crystal	method	remark	adsorbate binding energy (negative = attractive) [eV]	formation energy relative to CH₄(g), HF(g) and H₂(g) [eV]
CH₃F on the mixed cobalt/silicon-terminated CoSi₂ (110) surface	optB88-vdW//rev-vdW-DF2	the same calculation in rev-vdW-DF2 missed its lab check	-0.32	0.75